First-principles data

## SiBr<sub>3</sub> [No. 148], on the lattice of SiI3
PBEsol+D3 results
remark: doubtful
orientationally averaged effective hole mass (harmonic average): 2.347 mₑ